Calculations on dicobalt hexacarbonyl tert-butylacetylene adsorbed on a full inhibitor layer of butanethiol (bound by BuSH → C4H9S* + ½ H2; 5.6 per nm²) on bare (100) face of TiN (A = 1.78 nm², P = 10 Pa) with transition-state theory on r2SCAN+rVV10 (remark: not checked against measurements; its electronic state is in doubt; the reference layer relaxed to a lower form; with estimated vibrations) yield a log10 θ_mol,eq (fractional, non-reactive) at 250 °C of -10.2.
Calculations on the reaction N-H* + HfCl4 → N-HfCl3* + HCl at a full inhibitor layer of aniline (bound by aniline + NH2* → C6H6N* + NH3; 3.8 per nm²), less one molecule per cell, on (001)-oriented monoclinic HfO2 with an aminated surface of 3.8 NH2 bridges and 3.8 OH bridges per nm² (A = 1.06 nm², P = 10 Pa) with transition-state theory on optB88-vdW//r2SCAN+rVV10 (remark: not checked against measurements; the slab has a lower form; with estimated vibrations) yield a log10 of the surface reaction rate constant relative to the adsorbed state, k in s⁻¹, T = 250 °C of -0.4.
Calculations on the reaction O-[C3H9Si]* + Cu(hfac)2 → O-Cu(hfac)* + [C3H9Si]hfac (Cu(hfac)2 = bis(hexafluoroacetylacetonato)copper) at a full inhibitor layer of (dimethylamino)trimethylsilane (bound by SiMe3(NMe2) + H* → SiC3H9* + C2H7N; 2.8 per nm²), less one molecule per cell, on a-SiO2 with a surface OH coverage of 4.1 per nm² (A = 1.45 nm² per cell) with HSE06-D3(BJ)//r2SCAN+rVV10 (remark: not checked against measurements; one patch of a glass that a learned potential made; the slab has a lower form) yield a ΔE_rxn (separated reactants → adsorbed products) of 1.01 eV and a reaction energy from the separated reactants to the separated products of 1.45 eV.
With transition-state theory on rev-vdW-DF2//r2SCAN+rVV10, we obtain for tris(acetylacetonato)ruthenium adsorbed on a full inhibitor layer of butanethiol (bound by BuSH → C4H9S* + ½ H2; 5.7 per nm²), less one molecule per cell, on pristine Ru(0001) (A = 1.57 nm² per cell) (remark: not checked against measurements; with estimated vibrations) an Arrhenius activation energy for molecular desorption (250 °C) of 0.70 eV, a log10(k_des/s⁻¹) for molecular desorption at 150 °C of 11.2 and a log10(k_des/s⁻¹) for molecular desorption at 250 °C of 12.9.
Calculations on the reaction Ru(cymene)(chd·H)* + H2 → RuH(cymene)(chd·H)* + H* (with that H on an atom that held the fragment) on β-Si3N4(0001) with 6.0 OH and 6.0 NH per nm², carrying the product of O-H* + Ru(cymene)(chd) → O-Ru(cymene)(chd·H)* (A = 1.50 nm², P = 10 Pa) with transition-state theory on r2SCAN+rVV10 (remark: not checked against measurements; a lower path may exist; the slab has a lower form; with estimated vibrations) yield a log10 of the forward prefactor in s⁻¹ at 250 °C, with the adsorbed state as the initial state of 13.2 and a log10 of the surface reaction rate constant relative to the adsorbed state, k in s⁻¹, T = 250 °C of 2.1.
With transition-state theory on rev-vdW-DF2//r2SCAN+rVV10, we obtain for the reaction MoCp2H2 → C10H11Mo* + H* (by C-H scission; MoCp2H2 = bis(cyclopentadienyl)dihydridomolybdenum) at a full inhibitor layer of aniline (bound by aniline → C6H6N* + ½ H2; 2.7 per nm²) on pristine W(110) (A = 1.48 nm², P = 10 Pa) (remark: not checked against measurements; an unconfirmed saddle; assumes that the H is carried off; the inhibitors move aside, over an unknown barrier; with estimated vibrations) a log10 of the net rate per site in s⁻¹ at 150 °C, ignoring competing reactions of -6.5, a log10 of the net rate per site in s⁻¹ at 250 °C, ignoring competing reactions of -5.5 and a log10 of the net rate per site in s⁻¹ at 350 °C, ignoring competing reactions of -4.7.
With rev-vdW-DF2//r2SCAN+rVV10, we obtain for the reaction Al(iBu)3 → C12H26Al* + H* (by C-H scission; Al(iBu)3 = triisobutylaluminium) at a full inhibitor layer of aniline (bound by aniline → C6H6N* + ½ H2; 5.4 per nm²) on bare Cu(111) (1.48 nm² cell) (remark: not checked against measurements; a surface atom is drawn up, over an unknown barrier; other bonds change too) a ΔE_rxn (separated reactants → adsorbed products) of 0.96 eV.